{"compound": "(101)-oriented Mg5Pt3 surface", "space_group": "I4/mcm, no. 140", "system": "11.7 Å film", "method": "HSE12s", "calculated band-gap energy [eV]": 0.00}
{"compound": "Zr4PdAg", "space_group": "P4/mmm, no. 123", "method": "hybrid DFT (HSE06)", "DOS near EF (about ±0.2 eV) [states/eV per atom]": 0.422}
{"compound": "TaNbN", "space_group": "P2_1/m, no. 11", "method": "DFT (r2SCAN)", "formation enthalpy [eV atom⁻¹]": -0.95}
{"compound": "Sr2PdAg", "system": "(110) film, about 13 Å thick", "method": "TM", "workfunction [eV]": 2.59}